Computed values

monoclinic Sc2TiSiO7 (Cm, No. 8); PBEsol; ε(0) 12
In2AlGaO6 (R3); PBE; ε(0) 15
monoclinic ZnGeO2 (Pm, No. 6); PBEsol; ε(0) 14
rhombohedral InGaS3 (R3c, No. 161); r2SCAN (remark: doubtful); ε(0) 25
cubic SrTiO3; LDA; ε(0) 603; vs experiment: static permittivity = 310 (300 K, at 10-1000 GHz)
monoclinic Ba4ICl7 (Pm, No. 6); LDA; ε(0) 10
cubic Rb2KScH6 (Fm-3m, No. 225); PBE; ε(0) 15
Cu2InGaO4 (P-3m1); PBEsol (remark: doubtful); ε(0) 10
monoclinic Ge3Si3N8 (Pm, No. 6); PBEsol; ε(0) 9
rhombohedral ScInAl2O6 (R3, No. 146); PBEsol; ε(0) 14
monoclinic Y2SiGeO7 (Cm, No. 8); PBEsol; ε(0) 10
Ag4BrCl3 (Pm-3m); PBE; ε(0) 18
cubic BaSrZnWO6 (F-43m, No. 216); PBEsol; ε(0) 42
Na4Ag2SbAs (Amm2); PBE (remark: doubtful); ε(0) 21
orthorhombic InGaAlP3 (Imm2, No. 44); PBE; ε(0) 13
B1 NaH; PBE; ε(0) 10